{"compound": "ordered Ge0.25Si0.75", "space_group": "P-4m2, no. 115", "system": "N dopant on a Ge site, an ordered alloy", "method": "r2SCAN with HSE06 band edges", "remark": "a charge may not be stable; this method missed its lab check", "lower limit of the stable charge states [e]": -1}
{"compound": "B4C (tetraboron carbide)", "space_group": "Cm, no. 8", "system": "W at an interstitial site", "method": "DFT-HSE06", "remark": "a lower state may be missing; a charge may not be stable; this method missed its lab check", "lower limit of the stable charge states [e]": -3}
{"compound": "2H-tungsten disulphide", "system": "Sn dopant on a S site", "method": "r2SCAN+rVV10 with HSE06 band edges", "lower limit of the stable charge states [e]": -2}
{"compound": "zinc-blende GaSb", "space_group": "F-43m", "system": "Mo on Ga's site", "method": "r2SCAN+rVV10 with HSE06 band edges", "remark": "a charge may not be stable", "lower limit of the stable charge states [e]": -1}
{"compound": "ordered In0.125Al0.875N", "space_group": "Cm, no. 8", "system": "Au dopant on an Al site, an ordered alloy, on the 4b site with 4 N neighbours at a mean 1.90 Å", "method": "r2SCAN with HSE06 band edges", "lower limit of the stable charge states [e]": -2}
{"compound": "cristobalite-like germanium(IV) selenide", "space_group": "I-42d, no. 122", "system": "W dopant on a Ge site", "method": "DD-RSH-CAM", "lower limit of the stable charge states [e]": -2}
{"compound": "ordered Hf0.5Zr0.5O2", "space_group": "Cmmm, no. 65", "system": "As at an interstitial site", "method": "DFT-HSE06", "remark": "a lower state may be missing; a charge may not be stable; the carriers may be the host's own; this method missed its lab check", "lower limit of the stable charge states [e]": -5}
{"compound": "ordered Sc0.125Al0.875N", "space_group": "Cm, no. 8", "system": "La dopant on a Sc site, an ordered alloy", "method": "DFT-HSE06", "lower limit of the stable charge states [e]": 0.00}
{"compound": "ZrO2", "space_group": "Pca21", "system": "Cr on Zr's site", "method": "DD-RSH-CAM", "remark": "a charge may not be stable; the carriers may be the host's own; this method missed its lab check", "lower limit of the stable charge states [e]": -3}
{"compound": "2H-molybdenum(IV) sulfide", "space_group": "P6_3/mmc, no. 194", "system": "Gd dopant on a Mo site", "method": "DD-RSH-CAM", "remark": "a charge may not be stable; this method missed its lab check", "lower limit of the stable charge states [e]": -3}
{"compound": "Si (elemental silicon)", "system": "Ti at an interstitial site", "method": "DFT-HSE06", "remark": "a lower state may be missing; this method missed its lab check", "lower limit of the stable charge states [e]": 0.00}
{"compound": "2H-tungsten(IV) selenide", "system": "Hf dopant on a W site", "method": "DD-RSH-CAM", "lower limit of the stable charge states [e]": -2}
{"compound": "antimonselite (antimony(III) selenide)", "system": "Si dopant on a Sb site, on the 4c site with 5 Se neighbours at a mean 2.84 Å", "method": "DD-RSH-CAM", "remark": "this method missed its lab check", "lower limit of the stable charge states [e]": -1}
{"compound": "zinc-blende Ge0.5Si0.5", "system": "Al at an interstitial site", "method": "DFT-HSE06", "remark": "a lower state may be missing; a further charge may be stable; this method missed its lab check", "lower limit of the stable charge states [e]": 0.00}
{"compound": "zinc-blende carborundum", "system": "Ru dopant on a Si site", "method": "DD-RSH-CAM", "lower limit of the stable charge states [e]": 0.00}
{"compound": "InSb (indium(III) antimonide)", "system": "P dopant on an In site", "method": "DD-RSH-CAM", "remark": "this method missed its lab check", "lower limit of the stable charge states [e]": 0.00}
{"compound": "CuAu-ordered GaAlAs2", "space_group": "P-4m2", "system": "W on Ga's site, an ordered alloy", "method": "DFT-HSE06", "remark": "a charge may not be stable", "lower limit of the stable charge states [e]": -1}
{"compound": "alpha-trisilicon tetranitride", "system": "Y dopant on a Si site, on the 6c site with 4 N neighbours at a mean 1.74 Å", "method": "DD-RSH-CAM", "remark": "this method missed its lab check", "lower limit of the stable charge states [e]": -1}
{"compound": "AlAs (aluminium arsenide)", "system": "Nb dopant on an Al site", "method": "DD-RSH-CAM", "lower limit of the stable charge states [e]": 0.00}
{"compound": "C-type yttrium(III) oxide", "system": "Au at an interstitial site", "method": "r2SCAN with HSE06 band edges", "remark": "a lower state may be missing; the carriers may be the host's own; the guest may have taken a host atom's site; a further charge may be stable", "lower limit of the stable charge states [e]": -1}
{"compound": "Al3 N4 Y1", "space_group": "Cm, no. 8", "system": "Mn dopant on an Y site, an ordered alloy", "method": "DD-RSH-CAM", "remark": "a further charge may be stable; this method missed its lab check", "lower limit of the stable charge states [e]": -1}
{"compound": "ferroelectric LiNbO3", "space_group": "R3c", "system": "interstitial Zn", "method": "DFT-HSE06", "remark": "a lower state may be missing; a further charge may be stable; this method missed its lab check", "lower limit of the stable charge states [e]": 0.00}
{"compound": "alpha-quartz germanium oxide", "space_group": "P3_121, no. 152", "system": "F at an interstitial site", "method": "r2SCAN with HSE06 band edges", "remark": "a lower state may be missing; a further charge may be stable", "lower limit of the stable charge states [e]": -1}
{"compound": "A-lanthanum(III) oxide", "system": "Mo dopant on a La site", "method": "r2SCAN with HSE06 band edges", "remark": "a charge may not be stable", "lower limit of the stable charge states [e]": -3}
{"compound": "ZnSe (zinc(II) selenide)", "system": "Si at an interstitial site", "method": "DD-RSH-CAM", "remark": "a lower state may be missing; a charge may not be stable; this method missed its lab check", "lower limit of the stable charge states [e]": -2}
{"compound": "B-niobia", "system": "As dopant on a Nb site", "method": "r2SCAN with HSE06 band edges", "remark": "a further charge may be stable", "lower limit of the stable charge states [e]": -2}
{"compound": "GaAs (gallium(III) arsenide)", "system": "Pt dopant on a Ga site", "method": "r2SCAN with HSE06 band edges", "remark": "a charge may not be stable; a further charge may be stable", "lower limit of the stable charge states [e]": -2}
{"compound": "HfO2", "space_group": "Pca21", "system": "Mn on Hf's site", "method": "r2SCAN with HSE06 band edges", "remark": "a further charge may be stable; this method missed its lab check", "lower limit of the stable charge states [e]": -2}
{"compound": "ceria (cerium(IV) oxide)", "system": "C dopant on a Ce site", "method": "DD-RSH-CAM", "remark": "a charge may not be stable; the carriers may be the host's own; a further charge may be stable", "lower limit of the stable charge states [e]": -2}
{"compound": "β-gallia", "space_group": "C2/m, no. 12", "system": "K dopant on a Ga site, on the 4i site with 6 O neighbours at a mean 2.00 Å", "method": "DFT-HSE06", "remark": "a lower state may be missing; a further charge may be stable", "lower limit of the stable charge states [e]": -2}
{"compound": "α-beryllia", "system": "Ni at an interstitial site", "method": "r2SCAN with HSE06 band edges", "remark": "a lower state may be missing; a further charge may be stable", "lower limit of the stable charge states [e]": -2}
{"compound": "YAG (yttrium aluminum garnet)", "system": "B dopant on an Y site", "method": "r2SCAN with HSE06 band edges", "remark": "the carriers may be the host's own; a charge may not be stable; a further charge may be stable", "lower limit of the stable charge states [e]": -2}